Computed values

α-cristobalite SiO2(101) with 4.9 single silanols per nm², band of the Si-O stretch of OH bonded to Si (mixed with the bend of OH bonded to Si; motion of the slab's own bonds; the lower in wavenumber of 2 such; one mode per cell) at the reacting site after the step Hf-O-H* + ZrCl4 → Hf-O-ZrCl3* + HCl (earlier: HfCl4 binds at O-H and loses Cl as HCl, then H2O replaces the grafted group's Cl with OH, releasing HCl (three times)), 1.6 nm² cell | rev-vdW-DF2 (remark: the product may have lower forms) | average bond length for the stretching mode: 1.640 Å
SiHMe3 adsorbed on a free monolayer of MoS2, coverage 0.72 per nm², intact | r2SCAN+rVV10 (remark: not checked against measurements) | E_ads (negative for stable adsorption): -0.32 eV